{"formula": "B3 Si1", "sg": "Imma, no. 74", "case": "hydrogen interstitial (Hᵢ)", "xc": "the study of a defect in HSE06 (with r2SCAN's lattice and size correction)", "HSE06 donor ionization energy [eV]": 0.57, "ionisation energy of the defect's deepest level with respect to the nearer band edge (HSE06) [eV]": 0.57}
{"formula": "Zn2SiO4", "sg": "R-3", "case": "Co on Zn's site", "xc": "the study of a defect in HSE06 (in r2SCAN's lattice)", "HSE06 donor ionization energy [eV]": 3.53, "ionisation energy of the defect's deepest level with respect to the nearer band edge (HSE06) [eV]": 1.30}
{"formula": "Ag1 Au2 Ta1 Te4", "sg": "P4̄2m, no. 111", "case": "hydrogen interstitial (Hᵢ)", "xc": "the study of a defect in HSE06 (with r2SCAN+rVV10's lattice and size correction)", "HSE06 donor ionization energy [eV]": 1.33, "acceptor transition level of the defect above the valence band maximum (HSE06) [eV]": 0.34, "ionisation energy of the defect's deepest level with respect to the nearer band edge (HSE06) [eV]": 0.34, "HSE06 defect formation energy of interstitial hydrogen in the +1 charge state (Fermi level at the VBM, H₂ gas reservoir) [eV]": 1.65}
{"formula": "Cd1 Cs3 Cu3 Mg2 Te6", "sg": "F222, no. 22", "case": "vacant tellurium site (Vac_Te)", "xc": "the study of a defect in HSE06 (with r2SCAN's lattice and size correction)", "HSE06 donor ionization energy [eV]": 1.97, "acceptor transition level of the defect above the valence band maximum (HSE06) [eV]": 2.32, "ionisation energy of the defect's deepest level with respect to the nearer band edge (HSE06) [eV]": 0.54}
{"formula": "Cs1 F1", "sg": "P6₃/mmc, no. 194", "case": "substitutional barium impurity at the cesium site (Ba_Cs)", "xc": "a hydrogen-like model (on r2SCAN's band mass)", "remark": "a hydrogen-like estimate", "HSE06 donor ionization energy [eV]": 0.10, "ionisation energy of the defect's deepest level with respect to the nearer band edge (HSE06) [eV]": 0.10}
{"formula": "Cl1 In1 O1", "sg": "R3m, no. 160", "case": "substitutional fluorine impurity at the oxygen site (F_O)", "xc": "a hydrogen-like model (on r2SCAN+rVV10's band mass)", "remark": "a hydrogen-like estimate", "HSE06 donor ionization energy [eV]": 0.05, "ionisation energy of the defect's deepest level with respect to the nearer band edge (HSE06) [eV]": 0.05}
{"formula": "O4 U1 Zn1", "sg": "P2₁/c, no. 14", "case": "substitutional lithium impurity at the zinc site (Li_Zn)", "xc": "the study of a defect in HSE06 (on r2SCAN's structures)", "HSE06 donor ionization energy [eV]": 2.96, "acceptor transition level of the defect above the valence band maximum (HSE06) [eV]": 0.63, "ionisation energy of the defect's deepest level with respect to the nearer band edge (HSE06) [eV]": 0.63}
{"formula": "S6 Se2", "sg": "Fddd, no. 70", "case": "substitutional arsenic impurity at the selenium site (As_Se)", "xc": "the study of a defect in HSE06 (with r2SCAN+rVV10's lattice and size correction)", "HSE06 donor ionization energy [eV]": 2.30, "acceptor transition level of the defect above the valence band maximum (HSE06) [eV]": 2.00, "ionisation energy of the defect's deepest level with respect to the nearer band edge (HSE06) [eV]": 0.83}